| formula | symmetry | case | theory | remark | electron affinity (EA) [eV] |
|---|---|---|---|---|---|
| Mg$_{3}$Bi$_{2}$ | R$\bar{3}$c | (0001) slab, thickness t = 14.3 Å | DFT (r2SCAN) | - | 4.61 |
| RbAg2Cl3 | - | (010) film, about 8 Å thick (on the ordered crystal's own axes) | DFT (PBEsol) | - | 3.48 |
| Sn$_{2}$PtSe$_{6}$ | C2/m | two-dimensional crystal, 2L | r2SCAN+rVV10 | - | 4.83 |
| LuHOSe | P2$_{1}$/m | (010) slab, thickness t = 7.8 Å | DFT (PBEsol) | - | 2.38 |
| BaPdO$_{3}$ | C2/m | (100) slab, thickness t = 9.7 Å | SOGGA | - | 2.09 |
| Cd$_{2}$HgTe$_{3}$ | Imm2 | (010) slab, thickness t = 6.9 Å | DFT-LDA | - | 4.03 |
| 1T-HfS$_{2}$ | P$\bar{3}$m1 | two-dimensional crystal, 2L | r2SCAN+D3(BJ) | - | 5.09 |
| Ca$_{2}$MgS$_{3}$ | P$\bar{3}$m1 | (10$\bar{1}$0) slab, thickness t = 10.1 Å | r2SCAN+rVV10 | - | 3.17 |
| ordered InTe$_{0.5}$S$_{0.5}$ | - | two-dimensional crystal | r2SCAN+rVV10 | doubtful | 4.62 |
| Cs2PbF6 | P-3m1 | (10-10) surface, 11.1 Å film | hybrid DFT (HSE06) | - | 2.81 |
| (111)-oriented cubic Tl2PtCl6 surface | Fm-3m, no. 225 | 11.2 Å thick film | HSE12s | - | 4.53 |
| TiSi$_{3}$C$_{4}$ | Cm | (010) slab, thickness t = 7.8 Å | optB88-vdW | - | 3.81 |